Simulation summary

compound  space group  case  theory  D(E) averaged from about 0.2 eV below to about 0.2 eV above E_F [states/eV per atom]
Ga3Al2N2As3  R3m  on the lattice of Ga3Al2N2P3  r2SCAN  0.080